{"formula": "O vacancy occupied by a single H atom in amorphous In-Ga-Zn-O (In:Ga:Zn = 5:1:6)", "xc": "HISS", "remark": "a learned potential made the glass; not checked against measurements", "std. dev. of ΔEr per H over sites, vacancy filled from H2 gas, charge 0 when empty and +1 when filled, Fermi level at the conduction band minimum [eV]": 0.36}